According to DFT-r2SCAN, diffusive transport of hydrogen in the bulk of aluminum (remark: this method missed its lab check) has an energy difference between substitutional H and the most stable state of H there of 0.32 eV and an energy of the H interstitial relative to the lowest-energy H configuration there of 0.00 eV. At the RPBE level, H diffusion along the coincidence interface of Ru(0001) with Ta-terminated WC-type TaN(0001) (lattices matched 16:13 by surface cells, in-plane rotation 13.9°, TaN lattice strained to fit by 2.2% and 2.2%) (remark: the same calculation in r2SCAN missed its lab check; an idealized interface) shows an energy difference between substitutional H and the most stable state of H there of 1.35 eV and an energy of the H interstitial relative to the lowest-energy H configuration there of 0.00 eV.